At the MEAM (force field) level, PdCu4 (space group P4_2/m) ((001) plane strained biaxially by -1.2%) shows an E_strain of 1.317 meV per atom and an avg. in-plane stress (+ = tension) of -1.542 GPa.
According to PBEsol, InSc3N4 (space group R3m) (+3.6% biaxial strain in the (0001) plane) (remark: doubtful: two programs disagree under PBEsol) has an E_strain of 28.60 meV per atom.
At the SevenNet-0 (machine-learned potential) level, Ba3Sc2HfO9 (space group P-3m1) ((0001) plane strained biaxially by -0.5%) shows an E_strain of 0.474 meV per atom and an avg. in-plane stress (+ = tension) of -1.018 GPa.
At the PBEsol level, Ba5SnS6 (space group C2/m) (under biaxial strain of +3% in the (100) plane, other dimensions fixed) (remark: doubtful: two programs disagree under PBEsol) shows an E_strain of 16.80 meV per atom.
According to PBEsol, MnAu5 (space group Pmmn) ((100) plane strained biaxially by +2.4%) (remark: doubtful) has an E_strain of 5.091 meV per atom.
At the PET-OMAD-S (machine-learned potential) level, La2Pt8P (space group Amm2) (uniaxial [100] strain of +2.4%) shows an E_strain of 5.526 meV per atom and a longitudinal stress in uniaxial tension (+) or compression (−) of 4.056 GPa.
According to PET-MAD-S 1.6 (machine-learned potential), V5Si (space group Cmmm) (-2% biaxial strain in the (001) plane) has an E_strain of 11.56 meV per atom and an avg. in-plane stress (+ = tension) of -7.187 GPa.
At the PET-OMat-S (machine-learned potential) level, ZrIr2Si (space group Cmcm) ((010) plane strained biaxially by -0.75%) shows an E_strain of 2.116 meV per atom and an avg. in-plane stress (+ = tension) of -2.945 GPa.
According to r²SCAN+D3(BJ), W3MoSe4Te4 (space group Cm) (uniaxial [100] strain of +1%) has an E_strain of 0.234 meV per atom and a longitudinal stress in uniaxial tension (+) or compression (−) of 0.403 GPa.
At the MACE-MPA-0 (machine-learned potential) level, Sc2GaAlN4 (space group I-4) (uniaxial [110] strain of +1.5%) shows an E_strain of 1.035 meV per atom and a longitudinal stress in uniaxial tension (+) or compression (−) of 1.662 GPa.
At the PET-OMat-S (machine-learned potential) level, MoRh (space group P4/mmm) (-1.6% biaxial strain in the (001) plane) shows an E_strain of 11.15 meV per atom and an avg. in-plane stress (+ = tension) of -7.688 GPa.
At the rVV10 level, P (space group R-3m) (uniaxial [0001] strain of +2.4%) shows an E_strain of 0.911 meV per atom and a longitudinal stress in uniaxial tension (+) or compression (−) of 0.476 GPa.